With rev-vdW-DF2, we obtain for Sn3PtSe8 (C2/m) a conduction-band effective mass of 0.34 m_e.
Calculations on trigonal NbWTa2Se8 (P3m1, no. 156) (external pressure of 6 GPa) with revPBE (remark: doubtful) yield a density of states within about 0.4 eV of the Fermi energy of 0.519 states/eV per atom.
With HSE06@PBE, we obtain for monoclinic GeSi4C5 (Cm, no. 8) ([010] axis strained uniaxially by -1.5%) a calculated band gap of 2.17 eV.
Calculations on monoclinic Ti3Co2Al2 (C2/m, no. 12) (biaxial ε_∥ = +1.5%, (001) plane) with MACE-MPA-0 (machine-learned potential) yield an E_strain of 3.408 meV atom⁻¹ and a mean in-plane normal stress in the tension-positive convention of 2.454 GPa.